Simulation summary

HSE06 ΔSCF on r2SCAN geometries gives an O atom (neighbours Ga at 1.82 Å (which has 4 O), Zn at 1.98 Å (5 O), In at 2.26 Å (6 O), Zn at 2.29 Å (4 O); 3.9 Å from the defect) at interstitial H (charge -1; as H on metal; nearest metals Ga at 1.6 Å, Zn at 1.8 Å, Zn at 2.9 Å, Ga at 3.1 Å and Zn at 3.5 Å) in InGaZnO4 with an amorphous structure (remark: not checked against measurements; a learned potential made the glass; usually not the lowest form at this charge; includes a lasting rearrangement of the glass; without the cell's charged background, about 0.2 eV higher per unit of positive charge) a ΔBE(O 1s) relative to the O mean in the defect-free film of 0.23 eV. PBEsol ΔSCF on r2SCAN+rVV10 geometries gives an O atom (in CH2O2; bonded to H and C; donating an H bond to O) of reacted HCOOH (turned into C2H5O2 (with CH3 from the slab, on Si)) on α-cristobalite SiO2(101) surface with 2.4 OSi(CH3)3 and 2.4 OH groups per nm² (at a coverage of 0.61/nm²) (remark: not checked against measurements; one of several forms of this termination; other products may be lower) a change in oxygen 1s binding energy from that of oxygen bonded to hydrogen and carbon in HCOOH vapor of -3.13 eV.